First-principles data

When Ag (Fm-3m) is measured, the mean surface energy is 1.13 J/m². According to MEAM (force field), the (0001) surface of 4H-Ag (P63/mmc) (7.0 Å film) has a surface energy γ of 0.83 J/m2. At the PBE level, the (11-20) surface plane of δ-tungsten mononitride (P-6m2, hexagonal) (8.6 Å film) shows a surface energy γ of 1.68 J/m2. At the PBE level, the (11-20) surface plane of ordered Ge0.75Si0.25 (P3m1, trigonal) (8.0 Å film, hydrogen-capped) shows an ionisation energy of 4.74 eV. According to LAK, magnesium chromate (MgCrO4) (I41/amd, tetragonal) has a calculated bandgap energy of 2.19 eV. In experiments on Cu (Fm-3m), the work function is 4.7 eV (approximate value, photoelectric). According to PBEsol, the (0001) surface plane of hcp copper (8.2 Å film) has a work function Φ of 4.91 eV. At the PET-OMAD-S (machine-learned potential) level, the (11-20) surface of Al4PBi2Sb (P3m1) (10.8 Å film) shows a surface energy γ of 0.38 J/m2. According to r²SCAN, a neutral N-site vacancy (VN) (next to 3 Ge) in HfGe5N8 (I-4, tetragonal) (28-atom cell) has a total spin magnetic moment of the cell of 1 Bohr magnetons and a largest on-site spin moment of 0.198 Bohr magnetons. According to RPBE, ordered Mg0.5Cd0.25Zn0.25S (P3m1, trigonal) has an electron effective mass m* of 0.21 m_e. According to PBE, a substitutional As dopant (AsSb) in rhombohedral antimony (1 in 32) has a lattice constant a of 4.361 Å, a c of 11.54 Å, an average bond length at the dopant site (3 nearest neighbors) of 2.771 Å and an atomic volume change ΔΩ/Ω0 of -0.878 %. According to PBE, the (100) surface plane of WGeSi (Cmmm, orthorhombic) (7.0 Å film) has a mean density of states in a window of roughly ±0.2 eV centred on EF of 0.654 states/eV per atom. At the PET-OMat-S (machine-learned potential) level, the (001) surface plane of Na2LiNi3O6 (P-1, triclinic) (6.2 Å film) shows a surface energy γ of 0.52 J/m2. According to PBE, neutral interstitial Al (Al(i)) in YGa4AlN6 (Cm, monoclinic) (36-atom cell, from the pure elements) has an E_f of 6.09 eV.